Formula, Space group, Case, Method, Remark, "Change in the relaxed work of separation per Fe atom (its segregation energy from the crystal to the new surface, negative if it embrittles) [eV]", Relative change in the relaxed work of separation (from the pure crystal's) [%], Relaxed work of separation (both faces together) [J/m²]
hexagonal aluminum nitride (AlN), P6₃mc, "cleavage fracture on a (101̄0) plane decorated with Fe_Al substitutional defects, wurtzite-type, 1 Fe per 4 planar primitive cells (1.62 at./nm²), electrically neutral cell, fracture through the 1.79 Å gap between atomic planes, Al and N in the outermost layer of each face", r2SCAN+rVV10 on r2SCAN geometries, not checked against measurements; may depend on the slab's thickness, -0.59, -2.9, 5.09